Si vacancy near the interface of an Al$_2$O$_3$ layer on 4H-SiC(0001), 4.0 Å into the 4H-SiC from interface 2, the C face, (000-1), of 4H-SiC against Al2O3, at a site bonded to 4 C by HSE06 (remark: one site in one model; the defect moves or rebonds away from this site) → net spin moment (charge state +1) 1 μB, shortest distance across the vacancy, C-C (charge state +1) 1.57 Å, largest Hirshfeld spin of one atom, on C (charge state +1) 0.47 μB
cubic diamond (carbon), substitutional sodium (Na$_{C}$), net spin 0 μB at charge +1 and 1 μB at charge 0, in a metastable form at charge 0 by HSE06 (remark: the spin is unsure; may be a broken-symmetry spin state; such energies were too low in their lab check) → vertical emission energy if radiative (electron capture at charge +1) 3.49 eV, vertical photoionization energy (electron release from charge 0) 3.78 eV, vertical emission energy if radiative (hole capture at charge 0) 1.52 eV, vertical photoionization energy (hole release from charge +1) 1.81 eV
reaction Ir(MeCp)(chd)* → Ir(cyclo[CH2CHCHCHCHCH])(MeCp)* + H* on Ir(211), chd: 1,3-cyclohexadiene by harmonic transition-state theory on r²SCAN+rVV10//rev-vdW-DF2 (remark: the same calculation in rev-vdW-DF2 missed its lab check on barriers; an adsorbate's ring lies on the surface, and has nearly left its metal; DFT didn't follow the whole path) → log10 of the forward rate constant in s⁻¹ (200 °C) 2.1, log10 of the forward rate constant in s⁻¹ (300 °C) 3.9, log10 of the forward rate constant in s⁻¹ (400 °C) 5.2
fluorinated monoclinic ZrO2(-111), with 18.0 F per nm², reaction Zr(acac)* + 3 F* → Zr vacancy + ZrF3(acac)(g) at a top Zr atom (originally bonded to 6 F; already out on the surface, 6.4 Å from its lattice site), in a rebuilt form of the surface, 1.33 nm² cell by RPBE//r²SCAN+rVV10 (remark: not checked against measurements; includes a rearrangement of the surface; the surface has many rebuilt forms, and lower ones may exist; the surface is metastable, as it has a lower form) → desorption energy of the etch product 0.49 eV
SiO$_2$(101) (α-cristobalite, 4.9 single silanols/nm²), reaction Ge-O-H* + AlMe3 → Ge-O-AlMe2* + CH4 (next cycle's ligand exchange; following O-H* + GeCl4 → O-GeCl3* + HCl and then O-GeCl3* + H2O → O-GeCl2(OH)* + HCl and then O-GeCl2(OH)* + H2O → O-GeCl(OH)2* + HCl and then O-GeCl(OH)2* + H2O → O-Ge(OH)3* + HCl; the grafted Ge is bonded to one O of the surface), 1.63 nm² cell by transition-state theory on RPBE//r²SCAN+rVV10 (remark: r2SCAN+rVV10 missed its lab check on barriers) → log10 of the rate of crossing the barrier in s⁻¹ (from the gas at 1 Torr, per free site, 400 °C) -1.4, log10 of the rate constant of crossing the barrier in s⁻¹ (from the adsorbed state, 100 °C) 7.2, log10 of the rate constant of crossing the barrier in s⁻¹ (from the adsorbed state, 200 °C) 8.4, log10 of the rate constant of crossing the barrier in s⁻¹ (from the adsorbed state, 300 °C) 9.3, log10 of the rate constant of crossing the barrier in s⁻¹ (from the adsorbed state, 400 °C) 9.9
reaction Mo((CH3)3CNH)((CH3)3CN)N* → Mo((CH3)3CN)N* + (CH3)3CNH* on Mo/N-terminated β-Mo2N(001) by r²SCAN+rVV10//rev-vdW-DF2 (remark: this method puts whole depositions too far uphill; the program warned about an electronic state) → reaction energy (each species adsorbed separately) 0.57 eV
corundum (alumina), silicon-carbon pair (Si$_{Al}$–C$_{O}$), charge +1, spin 1, about C1 symmetry, nucleus: Si with 5 O at 1.78 to 1.92 Å and 1 C at 1.83 Å, part of the defect, 1.83 Å from the atom with the most spin by PBEsol on HSE06 geometries (remark: the isotropic part lacks core polarization) → isotropic ²⁹Si hyperfine coupling a 33.3 MHz, axial ²⁹Si hyperfine coupling b (A∥ = a + 2b) -0.57 MHz
bare Ge(100), with buckled dimers (p(2×2)), surface Ge atom (bonded to 3 Ge, and to C of the adsorbate; 0.5 Å below the adsorbate-free surface's top heavy atom) beside intact adsorbed Pt(MeCp)Me3, coverage 0.78 per nm² by r²SCAN+rVV10 (remark: partly dissociated, with a bond stretched by over 18%; at best metastable, as a reacted form is lower) → shortest bond length Ge-Ge 2.44 Å, longest bond length Ge-Ge 2.50 Å, bond length Ge-C (to the adsorbate) 2.07 Å
amorphous phase of In-Ga-Zn-O with 2:1:2 cation stoichiometry, O atom (bonded to 2 In and 1 Zn at 1.92 to 2.07 Å), defect-free, quenched sample 7 by LAK on r²SCAN geometries (remark: such values missed their lab check; a learned potential made the glass) → quadrupole coupling C_Q of ¹⁷O 5.07 MHz
gaseous FeCl(CO), name: carbonylchloroiron by G0W0@ωB97X-D3(BJ)//ωB97X-D3(BJ) (remark: not checked against measurements) → binding energy of occupied level 7 (counted from the highest, with levels of like energy grouped) 11.9 eV, binding energy of occupied level 8 (counted from the highest, with levels of like energy grouped) 12.3 eV, binding energy of occupied level 9 (counted from the highest, with levels of like energy grouped) 16.5 eV, binding energy of occupied level 10 (counted from the highest, with levels of like energy grouped) 16.5 eV, binding energy of occupied level 11 (counted from the highest, with levels of like energy grouped) 16.7 eV, binding energy of occupied level 12 (counted from the highest, with levels of like energy grouped) 19.8 eV
amorphous phase of In-Ga-Zn-O with 4:2:3 cation stoichiometry, O atom (bonded to 1 In and 3 Zn; 2.98 Å from the defect) at interstitial H (charge -1; as H on metal; nearest metals Zn at 1.6 Å, In at 2.0 Å, Zn at 2.7 Å, Zn at 2.8 Å and Zn at 3.1 Å) by r2SCAN (remark: such values missed their lab check; a learned potential made the glass; usually not the lowest form at this charge; includes a lasting rearrangement of the glass) → quadrupole coupling C_Q of ¹⁷O -2.23 MHz, field-gradient asymmetry η 0.82
crystalline InAlP$_2$ (P-4m2) with 3.4×10²⁰ cm⁻³ of Cd impurities at 3.12% Al-site occupancy, ordered alloy, periodic array of neutral dopants, at the undoped r2SCAN lattice, no spin-orbit coupling by LAK on r²SCAN geometries (remark: not checked against measurements) → dopant scattering potential for holes (rms matrix element times cell volume, between states 0.48 Å⁻¹ apart and 0.17 eV from the band edge) 170 eV Å³
gas-phase reaction Sr(Me-amd)2 → Sr(Me-amd) + Me-amd, Me-amd: N,N'-dimethylacetamidinato by a collision-limit estimate on CCSD(T)//PBE0-D3(BJ) (remark: not checked against measurements; the program warned about an electronic state) → log10 of an upper bound on the high-pressure rate constant in s⁻¹ (200 °C) -23.8, log10 of an upper bound on the high-pressure rate constant in s⁻¹ (300 °C) -16.0, log10 of an upper bound on the high-pressure rate constant in s⁻¹ (400 °C) -10.6
a shorted capacitor of wurtzite Zn0.67Mg0.33O (0001) between Ni-ended NiAl(001) electrodes, 8 cation planes thick, ordered alloy with zigzag chains of the rarer cation, CsCl-type NiAl strained to fit the film, abrupt single-domain model, planes counted from the interface that the polarization points away from by r²SCAN+rVV10 (remark: not checked against measurements) → out-of-plane polar cation-anion offset in cation plane 1 0.58 Å, out-of-plane polar cation-anion offset in cation plane 2 0.62 Å, out-of-plane polar cation-anion offset in cation plane 3 0.62 Å, out-of-plane polar cation-anion offset in cation plane 4 0.62 Å, out-of-plane polar cation-anion offset in cation plane 5 0.62 Å, out-of-plane polar cation-anion offset in cation plane 6 0.62 Å
zinc-blende gallium arsenide (F-43m, cubic), iron in an interstitial position (Fe$_{i}$), net spin 4 μB at charge +2 and 3 μB at charge +1, in a metastable form at charge +2 by DD-r²SCAN (remark: one charge would lose its carrier to a band; such values missed their lab check) → vertical emission energy if radiative (electron capture at charge +2) 1.27 eV, vertical photoionization energy (hole release from charge +2) 0.08 eV
amorphous In-Ga mixed oxide with a molar In-to-Ga ratio of 1:2, O atom (bonded to 1 In and 2 Ga; 3.40 Å from the defect) at interstitial H (charge -1; as a hydroxyl; nearest metals Ga at 2.3 Å, Ga at 2.5 Å, In at 2.5 Å, Ga at 2.9 Å and In at 3.0 Å) by LAK on r²SCAN geometries (remark: such values missed their lab check; a learned potential made the glass; metals trap two of the electrons, and in HSE06 such forms are almost never as stable as charge +1; includes a lasting rearrangement of the glass) → quadrupole coupling C_Q of ¹⁷O 5.49 MHz